| Formula | Space group | System | Method | Remark | Result |
|---|---|---|---|---|---|
| monoclinic Hf5TaC6(010) | C2/m | thickness t = 14.6 Å | r2SCAN | - | work function Φ 3.3 eV |
| monoclinic FeAsO4(010) | P21/c | thickness t = 12.2 Å | HISS | not the ground state | magnetization M 0.8 μB/atom |
| monoclinic ordered In0.75Al0.25P0.625Sb0.375 | Pm | cadmium on the indium site (Cd_In) (site 5 of 6), site fraction 1/12 | r2SCAN+rVV10 | - | substitutional energy 0.4 eV |
| cubic ScRu2Bi | Fm-3m | - | PET-MAD-S 1.6 (machine-learned potential) | - | ΔE_f -0.3 eV atom⁻¹ |